Computed values

At the r2SCAN level, the (20-1) face of CaGe<sub>4</sub>O<sub>9</sub> (C2) (outermost layer O, subsurface Ge, from the bulk band edges) shows an electron affinity (EA) of 4.3 eV.
According to HSE06, the (11-20) face of lithium manganese iron fluoride LiMnFeF<sub>6</sub> (P321) (outermost layer a half layer of F, subsurface Li<sub>2</sub>F<sub>2</sub>, from the bulk band edges) has an electron affinity (EA) of 5.0 eV.
At the r2SCAN+U level, the (10-11) face of strontium calcium manganese oxide Sr<sub>3</sub>CaMnO<sub>6</sub> (R-3c) (outermost layer O, subsurface SrCa, from the bulk band edges) shows an electron affinity (EA) of 1.0 eV.
At the r2SCAN+rVV10 level, the (101) face of PdCs<sub>2</sub>I<sub>2</sub>Br<sub>4</sub> (I4/mmm) (outermost layer I, subsurface I, from the bulk band edges) shows an electron affinity (EA) of 5.5 eV.
According to HSE06, the (102) face of barium erbium chloride Ba<sub>2</sub>ErCl<sub>7</sub> (P2<sub>1</sub>/c) (outermost layer 2 Cl, subsurface Cl, from the bulk band edges) (remark: 4f levels left out) has an electron affinity (EA) of 1.9 eV.
At the HSE06 level, the (010) face of lead aluminate (Ama2) (outermost layer a half layer of O, subsurface Pb, from the bulk band edges) shows an electron affinity (EA) of 2.1 eV.
At the r2SCAN level, the (010) face of WBa<sub>2</sub>O<sub>3</sub>F<sub>4</sub> (Cc) (outermost layer BaO, subsurface F, from the bulk band edges) shows an electron affinity (EA) of 3.6 eV.
At the HSE06 level, the (001) face of barium lanthanum tantalum oxide Ba<sub>2</sub>LaTaO<sub>6</sub> (C2/m) (outermost layer a half layer of La, subsurface O, from the bulk band edges) shows an electron affinity (EA) of -1.3 eV.
According to HSE06, the (100) face of beta-lithium gallate (outermost layer LiGaO<sub>2</sub>, subsurface LiGaO<sub>2</sub>, from the bulk band edges) has an electron affinity (EA) of 2.7 eV.
At the HSE06 level, the (001) face of lanthanum hypophosphite (P-1) (outermost layer O, subsurface H<sub>2</sub>P and H, from the bulk band edges) shows an electron affinity (EA) of 1.0 eV.
At the r2SCAN level, the (110) face of strontium osmium hydride Sr<sub>2</sub>OsH<sub>6</sub> (Fm-3m) (outermost layer 2 H, subsurface Sr<sub>2</sub>OsH<sub>2</sub>, from the bulk band edges) shows an electron affinity (EA) of 1.6 eV.
At the HSE06 level, the (0001) face of nordenskiöldine (CaSnB<sub>2</sub>O<sub>6</sub>) (outermost layer a half layer of Ca, subsurface BO<sub>3</sub>, from the bulk band edges) shows an electron affinity (EA) of 0.0 eV.
At the HSE06 level, the (02-21) face of silver copper oxide Ag<sub>3</sub>CuO<sub>2</sub> (R-3m) (outermost layer O, subsurface Ag<sub>3</sub>Cu, from the bulk band edges) shows an electron affinity (EA) of 4.6 eV.
At the r2SCAN+rVV10 level, the (110) face of cesium cadmium chloride Cs<sub>3</sub>CdCl<sub>5</sub> (I4/mcm) (outermost layer CsCl<sub>2</sub>, subsurface Cs<sub>2</sub>Cd<sub>2</sub>Cl<sub>4</sub>, from the bulk band edges) shows an electron affinity (EA) of 1.9 eV.
According to r2SCAN+U, the (110) face of tin vanadium oxide SnVO<sub>4</sub> (Cmmm) (outermost layer O, subsurface Sn, from the bulk band edges) has an electron affinity (EA) of 6.4 eV.
At the r2SCAN+rVV10 level, the (110) face of In<sub>3</sub>Cu<sub>3</sub>SiSe<sub>8</sub> (P-4) (outermost layer Cu<sub>2</sub>In<sub>2</sub>Se<sub>4</sub>, subsurface 2 Se, from the bulk band edges) shows an electron affinity (EA) of 4.8 eV.
According to r2SCAN, the (110) face of AlMgON (Pca2<sub>1</sub>) (outermost layer MgO, subsurface AlN, from the bulk band edges) has an electron affinity (EA) of 1.5 eV.
According to HSE06, the (001) face of magnesium aluminum oxide MgAl<sub>4</sub>O<sub>7</sub> (C2/c) (outermost layer O, subsurface 2 O, from the bulk band edges) has an electron affinity (EA) of 3.0 eV.
According to HSE06, the (111) face of lanthanum nickel manganite (P2<sub>1</sub>/c) (outermost layer 2 O, subsurface 2 O and O, from the bulk band edges) has an electron affinity (EA) of 3.9 eV.
According to HSE06, the (111) face of lead tin telluride Pb<sub>3</sub>SnTe<sub>4</sub> (P4/mmm) (outermost layer PbTe, subsurface SnTe, from the bulk band edges) has an electron affinity (EA) of 3.6 eV.
At the HSE06 level, the (100) face of C<sub>8</sub>H<sub>12</sub>Li<sub>2</sub>N<sub>2</sub>O<sub>13</sub> (P2<sub>1</sub>/m) (outermost layer 2 H, subsurface H<sub>2</sub>O<sub>4</sub>, from the bulk band edges) shows an electron affinity (EA) of 4.2 eV.
According to HSE06, the (211) face of Zn<sub>4</sub>P<sub>6</sub>N<sub>12</sub>S (I-43m) (outermost layer a half layer of N, subsurface 2 P, from the bulk band edges) has an electron affinity (EA) of 1.7 eV.
According to HSE06, the (010) surface of CdZnO2 (Pna21) (ending in O over CdZn, from the bulk band edges) has an electron affinity (EA) of 5.1 eV.
At the HSE06 level, the (110) face of magnesium beryllium telluride MgBeTe<sub>2</sub> (I-42d) (outermost layer Te, subsurface MgBe, from the bulk band edges) shows an electron affinity (EA) of 3.1 eV.